First-principles data

NaLi$_2$Bi (Immm) / hybrid DFT (HSE06) (remark: doubtful: two programs disagree under PBEsol) / highest Γ-point phonon frequency of the simulation cell: 345.4 cm-1
Ba$_2$PdO$_3$ (Immm) / PET-MAD-S 1.6 (machine-learned potential) / highest Γ-point phonon frequency of the simulation cell: 599.8 cm-1